Simulation summary

LC-ωPBE-D3(BJ)/SMD//B3LYP-D4 predicts that the aqueous cleavage of the In-O bond of In(OH)2(H2O)-OSn(OH)3 (a cluster model of an oxide of In, Ga, Zn or Sn, such as IGZO or ITO) by H2O2 (keeping its O-O bond) (3 additional explicit water molecules, 1 M etchant, pathway in which the metal first binds the incoming group) (remark: this method missed its lab check; includes the metal's uptake of water; the metal may hold too few waters; forms with a further bridge, which can be much lower, were left out) has a Gibbs free energy of the reactant complex relative to the separated reactants at 25 °C of -88.2 kJ mol⁻¹, a first transition-state free energy referenced to the reactants at infinite separation (indium–oxygen bond formation, 25 °C) of -58.9 kJ mol⁻¹, a Gibbs energy with respect to the infinitely separated reactants of the intermediate with the bond intact and a new group other than water coordinated to the metal at 25 °C of -83.1 kJ mol⁻¹, a ΔG‡(TS2) with respect to the separated reactants for In–O bond scission at 25 °C of -35.8 kJ mol⁻¹ and a Gibbs free energy of the product complex relative to the separated reactants at 25 °C of -53.5 kJ mol⁻¹.
r²SCAN-D4/SMD//B3LYP-D4 predicts that the Si–N bond-breaking reaction between OH⁻ and a cluster mimicking silicon nitride (Si(NH2)2(OH)-NHSiH3) under aqueous conditions (1 M etchant, 6 more waters treated explicitly, associative channel) (remark: this method missed its lab check) has a Gibbs free energy of the reactant complex relative to the separated reactants at 25 °C of -9.8 kJ mol⁻¹, a Gibbs free energy of the first transition state (Si-O bond formation and H transfer) relative to the separated reactants at 25 °C of 46.5 kJ mol⁻¹, a G_rel of the 1st intermediate (adduct, T = 25 °C, referenced to separated reactants) of 12.1 kJ mol⁻¹, a Gibbs energy ΔG of transition state 2 (transfer of hydrogen) relative to the infinitely separated reactants at 25 °C of 26.8 kJ mol⁻¹, a Gibbs free energy of the second intermediate (adduct) relative to the separated reactants at 25 °C of -6.2 kJ mol⁻¹ and a Gibbs free energy of the third intermediate (adduct) relative to the separated reactants at 25 °C of -11.8 kJ mol⁻¹.
r²SCAN-D4/SMD//B3LYP-D4 gives H3PO4-assisted hydrolysis of the Ge–Ge bond in the germanium cluster model GeH(GeH3)(OH)-GeH3 in aqueous solution (adduct-free direct pathway, 1 M etchant, 3 added explicit waters) (remark: this method missed its lab check) a Gibbs free energy of the reactant complex relative to the separated reactants at 25 °C of 18.4 kJ mol⁻¹, a free-energy barrier from the infinitely separated reactants to the first TS at 25 °C (Ge–O bond formation, Ge–Ge bond rupture and H transfer) of 142.5 kJ mol⁻¹, a ΔG of the intermediate vs. separated reactants (bond broken, new group bound to the center, 25 °C) of 131.5 kJ mol⁻¹ and a Gibbs free energy of the product complex relative to the separated reactants at 25 °C of 15.8 kJ mol⁻¹.
r²SCAN-D4/SMD//B3LYP-D4 gives water-induced Ti–N bond breaking at an oxidized titanium nitride surface under aqueous conditions (cluster model: TiF3-NHTi(OH)3) (neat H₂O, hydrolytic route, 3 added explicit H₂O) (remark: this method missed its lab check; includes the metal's uptake of water; the metal may hold too few waters; forms with a further bridge, which can be much lower, were left out) a Gibbs free energy of the reactant complex relative to the separated reactants at 25 °C of -89.2 kJ mol⁻¹, a ΔG(separated reactants → TS) at 25 °C for Ti–N rupture of -59.3 kJ mol⁻¹ and a Gibbs free energy of the product complex relative to the separated reactants at 25 °C of -149.0 kJ mol⁻¹.
ωB97M-V/SMD//B3LYP-D4 predicts that the aqueous cleavage of the Ge-O bond of GeH2(GeH3)-OH (a cluster model of germanium) by OH⁻ (3 further explicit waters, etchant at 1 mol/L, associative path) (remark: this method missed its lab check) has a Gibbs free energy of the reactant complex relative to the separated reactants at 25 °C of 16.9 kJ mol⁻¹, a Gibbs free energy of the first transition state (Ge-O bond formation and H transfer) relative to the separated reactants at 25 °C of 39.7 kJ mol⁻¹, a G(adduct intermediate) − G(separated reactants) at 25 °C of 31.8 kJ mol⁻¹, a G(TS2) − G(separated reactants) for Ge–O bond breaking with H transfer at 25 °C of 41.0 kJ mol⁻¹ and a Gibbs free energy of the product complex relative to the separated reactants at 25 °C of 16.9 kJ mol⁻¹.
LC-ωPBE-D3(BJ)/SMD//B3LYP-D4 predicts that the aqueous-phase oxidation of the silicon–germanium bond in SiH(OH)2-GeH3 (a model cluster for SiGe) using H2O2 as the oxidant along with HF (3 extra explicit H2O, preassociated etchant at 1 mol/L, multistep oxidation) (remark: this method missed its lab check) has a Gibbs free energy of the reactant complex relative to the separated reactants at 25 °C of 11.8 kJ mol⁻¹, a Gibbs free energy of the first transition state (Si-O bond formation and H transfer) relative to the separated reactants at 25 °C of 61.2 kJ mol⁻¹, a G_rel of the 1st intermediate (adduct, T = 25 °C, referenced to separated reactants) of 60.3 kJ mol⁻¹, a Gibbs energy ΔG of transition state 2 (transfer of hydrogen) relative to the infinitely separated reactants at 25 °C of 67.7 kJ mol⁻¹, a Gibbs free energy of the second intermediate (adduct) relative to the separated reactants at 25 °C of 48.7 kJ mol⁻¹ and a free-energy level of the third transition state relative to the separated reactants, Ge-O bond making with Si-Ge and O-O scission and H transfer, 25 °C of 102.2 kJ mol⁻¹.
ωB97M-V/C-PCM//B3LYP-D4 predicts that the hydrolysis of the Si-Si bond in SiH(SiH3)2-SiH3 (a cluster model of silicon) in aqueous solution (2 additional explicit water molecules, pure water, direct pathway without an adduct) (remark: this method missed its lab check) has a Gibbs free energy of the reactant complex relative to the separated reactants at 25 °C of 30.5 kJ mol⁻¹, a free energy of the activated complex relative to the isolated reactants, Si-O bond forming as the Si-Si bond breaks with H transfer, 25 °C of 161.8 kJ mol⁻¹ and a Gibbs free energy of the product complex relative to the separated reactants at 25 °C of -30.5 kJ mol⁻¹.
PBE0-D3(BJ)/SMD//B3LYP-D4 predicts that the aqueous-phase H2O2/HF oxidation of the Si–Si bond in a Si(SiH3)3-SiH3 cluster representing silicon (3 extra explicit H2O, preassociated etchant at 1 mol/L, multistep oxidation) (remark: this method missed its lab check) has a Gibbs free energy of the reactant complex relative to the separated reactants at 25 °C of 27.3 kJ mol⁻¹, a Gibbs energy change at 25 °C on going from the separated reactants to transition state 1 (Si-F formation accompanied by 2 H transfers) of 72.9 kJ mol⁻¹, a ΔG for forming the first intermediate from the separated reactants at 25 °C, prior to bond cleavage of 70.8 kJ mol⁻¹, a ΔG(separated reactants → TS2) for Si–Si bond cleavage at 25 °C of 86.8 kJ mol⁻¹, a ΔG(INT2) vs. separated reactants (bond broken, site left vacant, 25 °C) of 76.7 kJ mol⁻¹ and a Gibbs energy of the third transition state relative to the separated reactants (Si-O forms, O-O breaks and H transfer, 25 °C) of 115.2 kJ/mol.
DLPNO-CCSD(T)/CBS//B3LYP-D4 plus ωB97M-V/SMD solvation predicts that aqueous Si-N scission of SiH(OH)2-NHSiH3 (SiN cluster model) by 2 HF (with 3 extra water molecules treated explicitly, 1 mol L⁻¹ preassembled etchant, via an associative pathway) (remark: this method missed its lab check) has a Gibbs free energy of the reactant complex relative to the separated reactants at 25 °C of 31.9 kJ mol⁻¹, a first transition-state free energy referenced to the reactants at infinite separation (silicon–fluorine bond formation, 25 °C) of 53.5 kJ mol⁻¹, a G(adduct intermediate) − G(separated reactants) at 25 °C of -9.4 kJ mol⁻¹ and a Gibbs free energy of the product complex relative to the separated reactants at 25 °C of -46.0 kJ mol⁻¹.
ωB97M-V/SMD//B3LYP-D4 predicts that Sn-O bond breaking by HF(aq) plus H3O⁺(aq) in SnO modeled as a Sn(OH)-OSnOH cluster (extra explicit H2O: 3, etchant: 1 mol/L, preassociated, pathway: metal binds incoming ligand first) (remark: this method missed its lab check; includes the metal's uptake of water; the metal may hold too few waters; forms with a further bridge, which can be much lower, were left out) has a Gibbs free energy of the reactant complex relative to the separated reactants at 25 °C of -138.0 kJ mol⁻¹, a first transition-state free energy referenced to the reactants at infinite separation (tin–fluorine bond formation, 25 °C) of -118.9 kJ mol⁻¹, a Gibbs energy with respect to the infinitely separated reactants of the intermediate with the bond intact and a new group other than water coordinated to the metal at 25 °C of -163.1 kJ mol⁻¹ and a Gibbs free energy of the product complex relative to the separated reactants at 25 °C of -143.1 kJ mol⁻¹.
ωB97M-V/SMD//B3LYP-D4 gives oxidation of the Ge-Ge bond of cluster-model germanium, Ge(GeH3)2(OH)-GeH3, by H2O2 with added HF in water (3 extra explicit H2O, preassociated etchant at 1 mol/L, multistep oxidation) (remark: this method missed its lab check) a Gibbs free energy of the reactant complex relative to the separated reactants at 25 °C of 13.6 kJ mol⁻¹, a G(adduct intermediate) − G(separated reactants) at 25 °C of 21.3 kJ mol⁻¹, a Gibbs free energy of TS2 (Ge–O formation, Ge–Ge and O–O cleavage, H transfer) relative to the separated reactants at 25 °C of 137.1 kJ mol⁻¹ and a Gibbs free energy of the product complex relative to the separated reactants at 25 °C of -360.6 kJ mol⁻¹.
ωB97M-V/SMD//B3LYP-D4 gives the aqueous cleavage of the Sc-O bond of Sc(OH)F(H2O)-OSc(OH)2(H2O) (a cluster model of Sc2O3) by acid hydrolysis with H3O⁺ (3 further explicit waters, etchant at 1 mol/L, hydrolysis) (remark: this method missed its lab check; includes the metal's uptake of water; the metal may hold too few waters; forms with a further bridge, which can be much lower, were left out) a Gibbs free energy of the reactant complex relative to the separated reactants at 25 °C of -133.1 kJ mol⁻¹, a ΔG(separated reactants → TS) at 25 °C for Sc–O rupture of -85.3 kJ mol⁻¹ and a Gibbs free energy of the product complex relative to the separated reactants at 25 °C of -95.9 kJ mol⁻¹.
ωB97M-V/C-PCM//B3LYP-D4 gives acid hydrolysis of the Si–N bond of Si(NH2)2-NH in the Si(NH2)2NH(SiH2NH)3 ring (silicon nitride cluster model) with H3O⁺ in aqueous solution (1 M etchant, 3 more waters treated explicitly, associative channel) (remark: this method missed its lab check) a Gibbs free energy of the reactant complex relative to the separated reactants at 25 °C of -22.4 kJ mol⁻¹, a first transition-state free energy referenced to the reactants at infinite separation (silicon–oxygen bond formation, 25 °C) of 4.6 kJ mol⁻¹, a G_rel of the 1st intermediate (adduct, T = 25 °C, referenced to separated reactants) of -12.5 kJ mol⁻¹, a Gibbs energy ΔG of transition state 2 (transfer of hydrogen) relative to the infinitely separated reactants at 25 °C of -7.2 kJ mol⁻¹, a Gibbs free energy of the second intermediate (adduct) relative to the separated reactants at 25 °C of -24.4 kJ mol⁻¹ and a G(TS3, 2 H transfers) − ΣG(isolated reactants) at 25 °C of 2.6 kJ mol⁻¹.
DLPNO-CCSD(T)/CBS//B3LYP-D4 plus ωB97M-V/SMD solvation predicts that OH⁻-mediated Ge–O cleavage of Ge(OH)3-OSiH3, a cluster model of oxidized SiGe, in aqueous solution (1 further explicit water, etchant at 1 mol/L, associative path) (remark: this method missed its lab check; with so few waters the separated reactants lie too high, so the etchant seems too reactive) has a Gibbs free energy of the reactant complex relative to the separated reactants at 25 °C of -32.3 kJ mol⁻¹, a Gibbs energy change at 25 °C on going from the separated reactants to transition state 1 (Ge-O formation accompanied by 2 H transfers) of 9.8 kJ mol⁻¹, a G(adduct intermediate) − G(separated reactants) at 25 °C of -45.8 kJ mol⁻¹, a ΔG‡(TS2) with respect to the separated reactants for Ge–O bond scission at 25 °C of -18.7 kJ mol⁻¹ and a Gibbs free energy of the product complex relative to the separated reactants at 25 °C of -34.5 kJ mol⁻¹.
r²SCAN-D4/SMD//B3LYP-D4 gives the wet-etch reaction in which liquid water breaks the Ge-Ge bond of germanium modeled as a Ge(GeH3)(OH)2-GeH3 cluster (associative pathway in pure water, 4 extra explicit H2O) (remark: this method missed its lab check) a Gibbs free energy of the reactant complex relative to the separated reactants at 25 °C of 7.2 kJ mol⁻¹, a G_rel of the 1st intermediate (adduct, T = 25 °C, referenced to separated reactants) of 78.3 kJ mol⁻¹, a Gibbs free energy of the second intermediate (bond cleaved, new group on the central atom) relative to the separated reactants at 25 °C of 117.3 kJ mol⁻¹ and a Gibbs free energy of the product complex relative to the separated reactants at 25 °C of 7.0 kJ mol⁻¹.